Computed values

(0 1 0) CaTa2O4 surface (Pmm2)
functional: DFT (r2SCAN)
γ_surf: 1.28 J/m^2

Cs2HgO2 (I4/mmm)
functional: r2SCAN+rVV10
G-modulus: 10 GPa
Young's modulus E: 27 GPa

(0 0 1) BiSbSe2S2 surface (Cmc21)
functional: r2SCAN+rVV10
γ_surf: 0.24 J/m^2

CaHf4CN4 (R-3m)
functional: DFT (PBEsol)
mass density: 11.30 g cm⁻³
signed distance to the hull of all other phases (positive above): 2 meV atom⁻¹
DOS at EF: 0.20 per eV per atom

RbTi2O4 (P-1)
functional: DFT (r2SCAN)
maximum magnetic moment on an individual atom: 0.45 μ_B
μ0M: 0.00 T
ferromagnetic stabilization energy relative to the lowest competing magnetic order: -5 meV per magnetic atom

RbHf4N5 (P63/mmc)
functional: DFT (r2SCAN)
magnetic moment: 0.00 μB per atom

Ba7EuZr2Ti6O24 (R3m)
functional: HSEsol
formation energy: -3.39 eV/atom

Rb4SeS (P4/mmm)
functional: rev-vdW-DF2
average volume per atom: 40.5 Å³/atom

RbY2Th6Al14Te2 (R-3m)
functional: DFT (r2SCAN)
γ (most stable face and termination): 0.42 J/m^2
work function of the most stable termination of the lowest-energy surface: 1.14 eV

Mo2GaB2 (P4/mbm), (310) surface
functional: DFT (r2SCAN)
γ_surf: 2.20 J/m^2

(3 1 0) A15 V3Sb surface (Pm-3n)
functional: DFT (PBEsol)
γ_surf: 2.41 J/m^2

Gd8Hf8O27 (P-4m2)
functional: DFT (r2SCAN)
mass density: 8.87 g cm⁻³
signed distance to the hull of all other phases (positive above): 39 meV atom⁻¹
cohesive energy Ec: 7.43 eV/atom